First-principles data

crystal & space group & system & theory & remark & result \\
\hline
P segregated to the coincidence interface between W(001) and TiN(001) & - & solute coverage 1 atom per 0.80 nm², 8:9 coincidence cell, 45° rotation, TiN strained -0.2% and -0.2% & DFT (r2SCAN) & this method missed its lab check; an idealized interface, with no sites tried inside the TiN & Rice-Wang change in cleavage work per impurity atom (negative when embrittling), impurity left on the TiN side of the cleaved interface 1.82 eV; ΔW$_{sep}$ (solute on the TiN fracture surface) 0.36 J m-2 \\
AlH$_{2}$(acac) adsorbed on Al/Ru-terminated RuAl(110) & - & acac: acetylacetonate & optB88-vdW//rev-vdW-DF2 & the same calculation in rev-vdW-DF2 missed its lab check on binding energies & Gibbs free energy change on adsorption (harmonic) at 200 °C and 10 Pa -2.27 eV; Gibbs free energy change on adsorption (harmonic) at 300 °C and 10 Pa -2.00 eV; Gibbs free energy change on adsorption (harmonic) at 400 °C and 10 Pa -1.72 eV \\
Zn segregated to the coincidence interface between Mo(110) and TiN(001) & - & most favorable segregation site, 1 solute per 0.84 nm², supercell with 12:10 surface cells, rotation angle 26.2°, in-plane strains in TiN of -1.9% and -4.1% & DFT (r2SCAN) & an idealized interface, with no sites tried inside the TiN & distance between the zinc solute and its closest molybdenum neighbor 2.50 angstrom; distance between the zinc solute and its closest titanium neighbor 2.55 angstrom; distance between the zinc solute and its closest nitrogen neighbor 3.35 angstrom; Zn solute charge from Bader analysis -0.74 e; Voronoi cell volume of the Zn solute 13.7 Å³ \\
a regular Si-Si bond with added OH near the interface of nitrided SiO2 on Si(001) & - & 1.2 Å into the Si from interface 1 & hybrid DFT (HSE06) & one site in one model; a lower structure may be missing; not checked against measurements & E$_{bind}$ (> 0 for bound) with respect to free OH•, E$_{F}$ at VBM(Si) 3.86 eV; ΔE$_{b}$ (positive if bound) vs. free •OH, E$_{F}$ = (E$_{VBM}$ + E$_{CBM}$)/2 of Si 3.30 eV; passivation energy relative to a free OH radical (positive for binding), E$_{F}$ at the conduction-band edge of Si 2.77 eV \\
Si(NHSiH$_{3}$)$_{2}$(NH$_{2}$)-NH$_{2}$ cluster (model of silicon nitride) at the second transition state of aqueous Si-N cleavage by H$_{3}$PO$_{4}$ with H$_{3}$O⁺ & - & 3 further explicit waters, etchant at 1 mol/L, its parts already together, associative path; at this point: Si-N breaks & B3LYP-D4/C-PCM & - & silicon–nitrogen separation along the bond to the leaving group 2.901 angstrom; imaginary frequency (absolute value) 69 cm-1 \\
amorphous In-Ga-Zn oxide (In:Ga:Zn = 1:4:1) & - & O atom (bonded to 2 Ga and 1 Zn; 3.52 Å from the defect) at an O vacancy (charge 0; the missing O was bonded to 3 Ga and 1 Zn; nearest metals Ga at 1.4 Å, Ga at 1.8 Å, Ga at 2.4 Å, Zn at 2.5 Å and Ga at 3.7 Å) & HSE06 on r²SCAN geometries & such values missed their lab check; a learned potential made the glass & ¹⁷O QCC (C_Q) -5.21 MHz \\
niobium nitride & Fm$\bar{3}$m, no. 225 & relaxed (110)[1$\bar{1}$0] shear, constant hydrostatic P = 8 GPa, stress and strain measured from the pressurized state & DFT (r2SCAN) & in r2SCAN the structure is unstable, or nearly so, even before it's strained & enthalpy change on shearing to 1.4% strain at constant pressure 2.0 meV atom⁻¹; enthalpy change on shearing to 3.5% strain at constant pressure 12.0 meV atom⁻¹; enthalpy change on shearing to 7% strain at constant pressure 45.5 meV atom⁻¹; enthalpy change on shearing to 10.5% strain at constant pressure 97.1 meV atom⁻¹; enthalpy change on shearing to 14% strain at constant pressure 160.4 meV atom⁻¹; enthalpy change on shearing to 17.5% strain at constant pressure 230.5 meV atom⁻¹ \\
Ir(111) surface with a (2×2) overlayer of O in fcc hollows at 0.25 ML coverage & - & band of the skeletal bend at CH bonded to two C and Ir (the 3rd highest in wavenumber of 4 such; one mode per cell) at the reacting site after the step RuCp2 → Ru(C5H5)* + C5H5*, cell area 1.0 nm² & DFT (PBEsol) & such values missed their lab check in r2SCAN+rVV10; the product may have lower forms & harmonic frequency 597 cm-1 \\
monoclinic zirconium dioxide & - & pair made of a substitutional Ta impurity at the Zr site and a substitutional La impurity at the Zr site, charge +1, spin 1/2, about C1 symmetry, nucleus: O with 3 Zr at 2.06 to 2.16 Å, 2.79 Å from the atom with the most spin & r²SCAN on HSE06 geometries & a lower, rearranged state exists & spin-up minus spin-down electron count in the atom's Voronoi cell 0.027 electrons \\
alpha-Al2O3 & R-3c & C on O's site next to N on O's site, charge +2, C1 symmetry, local vibrational mode: the highest of 2, shared by the defect's C and N & DFT (r2SCAN) & its lab check passed, but had no case like this & harmonic vibrational frequency 1120 cm-1; harmonic frequency ω with nitrogen-15 substituted for the defect's nitrogen-14 atom 1105 cm-1; vibrational frequency in the harmonic approximation with the defect's C labelled as ¹³C rather than ¹²C 1097 cm-1 \\
amorphous InGaZnO_x (In/Ga/Zn molar ratio 1/1/4) & - & O atom (bonded to 4 Zn; 3.33 Å from the defect) at an O vacancy (charge 0; the missing O was bonded to 4 Zn; nearest metals Zn at 1.6 Å, Zn at 1.7 Å, Zn at 1.8 Å, Zn at 1.8 Å and Ga at 3.5 Å) & HSE06 on r²SCAN geometries & such values missed their lab check; a learned potential made the glass & ¹⁷O QCC (C_Q) 1.81 MHz \\
gaseous SnH3F & - & name: fluorotrihydridotin & G0W0@ωB97X-D3(BJ)//ωB97X-D3(BJ) & - & ionisation energy of occupied level 1, counted from the highest, degenerate levels grouped 12.4 eV \\
aluminum nitride & - & substitutional P impurity at the Al site, spin state with total moment 1 μB for defect charge -3 and 0 μB for defect charge -4 & DFT (r2SCAN) & one charge is never the lowest (negative U); an unsure charge correction; one charge would lose its carrier to a band; such energies were too low in their lab check & vertical electron photoionization energy of the defect in charge state -4 0.72 eV; E$_{em}$ for hole capture at q = -4 (vertical, if radiative) 4.18 eV \\
the reaction (CH3)2NNH2* → CH3N(CH2)NH2* + H* on Mo(110) precovered with 2.3 (EtCp) per nm² & - & 1.75 nm² cell & r²SCAN+rVV10//rev-vdW-DF2 & the same calculation in rev-vdW-DF2 missed its lab check on clean surfaces' barriers; any barrier to entering the layer is left out & E$_{TS}$ − E(gas-phase reactant) -0.36 eV \\
niobium monocarbide & Fm$\bar{3}$m, no. 225 & Cr diffusion via vacancies, on the Nb sublattice, in a pair with one Nb vacancy & RPBE on r²SCAN geometries & not checked against measurements; the ideal crystal is unstable in this method; activation energies built on it missed their lab check & migration barrier in all three dimensions 4.32 eV; highest transition-state energy among the impurity hops, referenced to the ground-state impurity–vacancy complex 2.90 eV \\
amorphous oxide of In and Ga in the atomic ratio 1:5 & - & In atom (bonded to 5 O; 2.91 Å from the defect) at an O vacancy (charge +2; the missing O was bonded to 3 Ga; nearest metals Ga at 1.6 Å, Ga at 2.0 Å, Ga at 2.1 Å, In at 2.9 Å and Ga at 3.6 Å) & LAK on r²SCAN geometries & such values missed their lab check, which had only other elements; a learned potential made the glass & C_Q(¹¹⁵In) 249 MHz \\
Fe_In defect near the interface between amorphous HfO$_{2}$ and the amorphous In$_{2}$O$_{3}$ beneath it & - & depth in a-In$_{2}$O$_{3}$ = 3.0 Å, relative to interface 1 & hybrid DFT (HSE06) & one site in one model; a metastable level; the glass itself may hold the carrier; includes a wider rearrangement of the stack; involves a charge at which the stack's own anions bond to each other & defect level (+2/+1) above E$_{V}$ of a-In$_{2}$O$_{3}$ 1.85 eV \\
atomic H adsorbed on Al-terminated θ-CuAl2(001) precovered with 21.9 H per nm² & - & surface cell area 1.46 nm² & rev-vdW-DF2 & the surface itself rearranges & total net Bader charge summed over the adsorbate atoms -0.56 e; work function shift upon adsorption -0.16 eV; highest-frequency harmonic mode of the adsorbate 1465 cm-1 \\
aluminum & Fm$\bar{3}$m, no. 225 & dissolved Ni & DFT (r2SCAN) & this method missed its lab check on differences between solutes & activation energy for vacancy-mediated diffusion at equilibrium, referenced to the most stable site 1.75 eV \\
bare (001) surface of C54-TiSi$_{2}$ & - & surface Si atom (bonded to 2 Si and 4 Ti, and to B of the adsorbate; level with the adsorbate-free surface's top heavy atom) beside intact adsorbed BH3, θ = 0.64 nm⁻² & r²SCAN ΔSCF on r²SCAN+rVV10 geometries & its lab check passed, but had no case like this; the thin slab distorts; the surface is metastable, as it has a lower form; a bond of the surface opens & E$_{B}$(Si 2p3/2) (E$_{F}$ = 0, calibrated to one experimental line) 99.01 eV; Si 2p3/2 binding energy shift relative to the substrate peak 0.04 eV; initial-state component of the Si 2p3/2 binding energy shift with respect to the substrate line 0.02 eV; relaxation contribution to the Si 2p3/2 chemical shift with respect to the substrate peak 0.02 eV \\
one adsorbed V atom on an Ag(111) substrate & - & - & r²SCAN+rVV10 & - & shortest distance to an Ag atom at the transition state of the lowest-barrier hop 2.64 angstrom; z$_{TS}$ − z$_{top}$(clean) for the lowest-barrier hop 2.05 angstrom; Bader charge at the transition state of the lowest-barrier hop 0.65 e; abs(m$_{s}$) of the adatom from Hirshfeld partitioning, saddle point of the lowest-barrier hop 3.60 μ_B \\
F-terminated Si(111) with one F per top-layer Si atom & - & etch step (*Si)SiF3 + Br(g) → *Si• + SiBrF3(g) (Br• breaking the last Si-Si back bond; once the site has reacted with 2 F2), 1.15 nm² surface cell & rev-vdW-DF2//r²SCAN+rVV10 & r2SCAN+rVV10 missed its lab check on barriers; an adsorbed atom starts beneath the surface; semilocal DFT tends to lower or remove radicals' barriers; without the halogen atom's spin-orbit coupling & transition state energy with respect to the separated reactants 0.05 eV \\
substitutional Sb on an Si site at the coincidence interface between tetragonal MoSi$_{2}$(110) and Ru(0001) & - & 1 solute per 1.24 nm², 7:19 surface unit cell match, twist angle 4.2°, Ru strain 1.6% and 1.3% & DFT (r2SCAN) & not checked against measurements; an idealized interface, with no sites tried inside the Ru; the conductor would break within itself first & free surface segregation energy, substitutional bulk MoSi$_{2}$ reference, solute at the Ru fracture surface, negative for binding -3.08 eV \\
(111) surface of β-PbF$_{2}$ & - & ligand transfer F* + SiHCl(CH3)2 → Cl* + SiHF(CH3)2, which hands Cl to a top Pb atom (originally bonded to 7 F), 1.35 nm² surface cell & ωB97M-V//r²SCAN+rVV10 & not checked against measurements & ΔE$_{ads}$ before reaction (negative if bound) -0.50 eV \\
the aqueous equilibrium [Ni(C2H3O2)2(H2O)3] + C2H3O2⁻ ⇌ [Ni(C2H3O2)3(H2O)3]⁻ & - & ligand, in any protonation state: acetate & ωB97M-V/SMD//B3LYP-D4 with no outer waters & this method missed its lab check; the method's mean absolute error on like measurements is 9.3 log units & base-10 logarithm of the binding constant K at 25 °C 3.5; Δ$_{r}$G° at 25 °C -19.9 kJ/mol \\
amorphous InGaZnO_x (In/Ga/Zn molar ratio 3/1/1) & - & In atom (neighbours O at 2.10, 2.12, 2.16, 2.16, 2.18 and 2.59 Å; nearest metal Zn at 2.90 Å; 2.96 Å from the defect) at interstitial H (charge +1; as a hydroxyl; nearest metals Ga at 2.4 Å, Zn at 2.4 Å, Zn at 2.7 Å, In at 3.0 Å and In at 3.2 Å) & LAK ΔSCF on r²SCAN geometries & not checked against measurements; a learned potential made the glass; without the cell's charged background, about 0.2 eV higher per unit of positive charge & In 3d core-level shift (CLS) from the mean In binding energy in the pristine film -0.18 eV \\
amorphous oxide of Ga and Zn in the atomic ratio 1:5 & - & Zn atom (bonded to 4 O; to 5 O without the defect; 3.95 Å from the defect) at an O vacancy holding two H (charge +2; as one H on metal and a hydroxyl; the missing O was bonded to 2 Ga and 1 Zn; nearest metals Ga at 1.7 Å, Zn at 2.0 Å, Ga at 2.9 Å, Zn at 3.0 Å and Ga at 3.3 Å) & LAK on r²SCAN geometries & such values missed their lab check; a learned potential made the glass & ⁶⁷Zn quadrupole coupling constant (C_Q) -23.6 MHz \\
amorphous phase of Al$_{3}$O$_{3}$N & - & reaction Al-N + H2 → Al-H + H-N of one molecule with one Al-N bond, Al–N 1.89 Å, one bond taken as typical, target Al linked to 1 O and 3 N, outgoing N linked to 4 Al at 82°/88°/114° to the bond & rev-vdW-DF2 on r²SCAN+rVV10 geometries & not checked against measurements; a learned potential made the glass; the search is unsure in glasses with a metal & ΔE(free molecule + empty glass → pre-reaction complex) 2.07 eV \\
HfO$_{2}$:(Al,H) in the polar Pca2₁ phase, 6.25% cation-site Al and 3.12% anion-site H & - & zero external stress, one special quasi-random Hf$_{30}$Al$_{2}$O$_{62}$H$_{2}$ cell, domain-wall-free switching with interchange of the spacer and polar layers & r²SCAN+rVV10 & not checked against measurements; another path to the same state is lower & activation barrier for ferroelectric switching 94.6 meV per formula unit \\
first intermediate in the aqueous cleavage of the Si-O bond of SiF3-OGa(OH)2(H2O) (a cluster model of a silicate of Ga) by acid hydrolysis with H3O⁺ & - & 3 further explicit waters, etchant at 1 mol/L, associative path; at this point: adduct & ωB97M-V/SMD//B3LYP-D4 & - & Wiberg index of the scissile Si–O bond to the leaving group 0.84; intrinsic atomic orbital (IAO) charge on the Si center 2.01 e; IAO-derived partial atomic charge on the O being displaced -1.03 e \\
the aqueous oxidation of the Si-Si bond of SiH(OH)-Si on an edge of a ten-atom cage cut from silicon and capped with H, as on a (100) face (a cluster model of silicon) by H2SO5 & - & 3 further explicit waters, etchant at 1 mol/L, its parts already together, a second alternative to the lowest path found, multistep oxidation & PBE0-D3(BJ)/SMD//B3LYP-D4 & this method missed its lab check & Gibbs free energy barrier at 25 °C (largest rise from the reactants or any preceding minimum) 100.5 kJ/mol \\
amorphous In-Zn oxide (In:Zn = 2:1) & - & In atom (neighbours O at 2.06, 2.10, 2.16 and 2.20 Å; H at 1.92 Å; nearest metal Zn at 2.93 Å; 1.92 Å from the defect) at an O vacancy holding one H (charge +1; as H on metal; the missing O was bonded to 3 In and 1 Zn; nearest metals In at 2.1 Å, Zn at 2.4 Å, In at 2.6 Å, In at 2.7 Å and In at 3.0 Å) & LAK ΔSCF on r²SCAN geometries & not checked against measurements; a learned potential made the glass; includes a lasting rearrangement of the glass; without the cell's charged background, about 0.2 eV higher per unit of positive charge & In 3d core-level shift (CLS) from the mean In binding energy in the pristine film 0.13 eV \\